{"formula": "bare Rh(111) slab", "case": "tricarbonyl(trimethylenemethane)ruthenium adsorbed on a full inhibitor layer of (dimethylamino)trimethylsilane (bound by SiMe3(NMe2) → SiC5H14N* + ½ H2; 2.0 per nm²), less one molecule per cell,, 0.99 nm² cell", "xc": "r2SCAN+rVV10", "remark": "crowded by its periodic images; r2SCAN+rVV10's magnetism here may be an artefact; the inhibitors move aside, over an unknown barrier", "shortest distance from the molecule's C to the surface's Rh [Å]": 1.99, "height of the precursor's Ru above the undisturbed layer's top heavy atom [Å]": -2.4, "net Bader charge of the adsorbed molecule [e]": -0.96}